DFT results

Q: What does r2SCAN+rVV10 give for the etch step *WI3 + *I → WI4(g) (the W is an adatom, and takes I from the terrace) on W(110) whose terrace holds 3.5 I atoms per nm² (simulation cell with a 1.13 nm² cross-section parallel to the surface) (remark: other bonds change too; the open-shell product is less sure)?
A: The ΔE_ZPE for the reaction to the separated products is -0.02 eV.

Task: estimate the r2SCAN+rVV10 result for the reaction SiH2(g) → SiH2* (addition to dangling bonds; the Si atom bridges the two sites) at the two atoms of one dimer (bare Si and bare Si) on 2×1-reconstructed Si(001), otherwise H-terminated (cell cross-section 2.36 nm² parallel to the surface) (remark: a structure isn't fully relaxed).
Answer: zero-point vibrational energy (ZPVE) correction to the reaction energy of the product relative to the separated reactants 0.16 eV

Q: What does r2SCAN+rVV10 give for the reaction SiH2Cl* → SiH2* + Cl* (decomposition of an adsorbed fragment; the group's Cl moves to a surface Si atom that is three or more bonds from its site, and its Si atom bonds to a surface Si atom that is two bonds from its site) at the two atoms of one dimer (Ge-SiH2Cl and Ge-Cl) on clean Si(001)-(2×1) apart from the reaction site (cell cross-section 2.36 nm² parallel to the surface) (remark: a state with two lone dangling bonds may have a lower, spin-polarized form)?
A: The ΔZPE of reaction is 0.00 eV.

Task: estimate the r2SCAN+rVV10 result for the etch step (*O)Si(OH)3 + H2O(g) + NH3(g) → *OH + NH3(g) + Si(OH)4(g) (H2O breaking the last Si-O back bond, with NH3 as the proton's relay; once the site has reacted with 1 H2O) on α-quartz SiO₂(0001) slab at a geminal hydroxyl coverage of 9.7 OH/nm² (computational cell spanning 1.44 nm² in the surface plane) (remark: other bonds change too).
Answer: ΔZPE of reaction (isolated reactants to isolated products) 0.02 eV

Q: What does r2SCAN+rVV10 give for the reaction AlCl3(g) → AlCl2* + Cl* (dissociative adsorption) at two neighbouring atoms of a step's edge (bare C and bare C) on 4H-SiC(0001) with single-bilayer steps and hydrogen passivation everywhere but the reaction site (cell cross-section 2.62 nm² parallel to the surface)?
A: The zero-point vibrational energy (ZPVE) correction to the reaction energy of the product relative to the separated reactants is 0.05 eV.

Q: What does r2SCAN+rVV10 give for the reaction Al-O + H2O → Al-OH + H-O of one molecule with one Al-O bond in glassy Al₂O₃ (one bond selected for low ETS, r = 1.72 Å, CN(attacked Al) = 4 O, CN(leaving O) = 3 Al, θ(Al–O–Al) = 127° and 148° relative to the bond) (remark: a learned potential made the glass; other bonds change too; the attacked bond doesn't fully break; includes a lasting rearrangement of the glass)?
A: The ZPE correction to the reaction energy (from the gas-phase molecule and pristine glass) is 0.14 eV.

Task: estimate the r2SCAN+rVV10 result for the reaction Zr-O + H2O → Zr-OH + H-O of one molecule with one Zr-O bond in glassy Zr₂Al₂O₇ (representative scissile bond of 2.06 Å, attacked Zr center 8-fold coordinated by O, departing O 3-fold by Zr, angled 111° and 121° from that bond) (remark: a learned potential made the glass; other bonds change too; the attacked bond doesn't fully break).
Answer: ZPE correction to the reaction energy (from the gas-phase molecule and pristine glass) 0.14 eV

Task: estimate the r2SCAN+rVV10 result for the etch step HBr(g) → Br (on 1 Hf) + H (on 1 O) (HBr splitting its H-Br bond, starting over Hf and O) on aminated m-HfO₂(001) (3.8 bridging NH₂/nm², 3.8 bridging OH/nm²) (simulation cell with a 1.06 nm² cross-section parallel to the surface) (remark: the surface is metastable, as it has a lower form).
Answer: zero-point vibrational energy correction to the reaction energy, separated reactants to product 0.16 eV

Task: estimate the r2SCAN+rVV10 result for the etch step Cl2(g) → 2 Cl (each on 4 Cu) (Cl2 breaking its Cl-Cl bond) on bare Cu(100) (1.01 nm² cell).
Answer: zero-point vibrational energy correction to the reaction energy, separated reactants to product 0.01 eV

Q: What does r2SCAN+rVV10 give for the reaction Al-N + HBr → Al-Br + H-N of one molecule with one Al-N bond in amorphous AlN (at one 2.06 Å bond picked as typical, with the attacked Al bonded to 4 N, and the leaving N to 5 Al at angles of 90°, 96°, 110° and 154° to the bond) (remark: a learned potential made the glass; other bonds change too; the molecule falls apart with no barrier; the attacked bond doesn't fully break; includes a lasting rearrangement of the glass)?
A: The ZPE correction to the reaction energy (from the gas-phase molecule and pristine glass) is 0.18 eV.

Q: What does r2SCAN+rVV10 give for the reaction SiHSiH3(g) + H* → SiH2(SiH3)* (insertion in a surface bond) at a surface Ge atom on H-terminated Ge(110) (cell cross-section 1.36 nm² parallel to the surface) (remark: a structure isn't fully relaxed)?
A: The zero-point vibrational energy (ZPVE) correction to the reaction energy of the product relative to the separated reactants is 0.13 eV.

Q: What does r2SCAN+rVV10 give for the etch step CCl4(g) → CCl (on 3 Ru) + 3 Cl (each on 2 Ru) (CCl4 breaking its C-Cl bond) on bare Ru(10-10) surface (simulation cell with a 0.92 nm² cross-section parallel to the surface) (remark: its electronic state is in doubt; r2SCAN+rVV10's magnetism here may be an artefact)?
A: The zero-point vibrational energy correction to the reaction energy, separated reactants to product is -0.02 eV.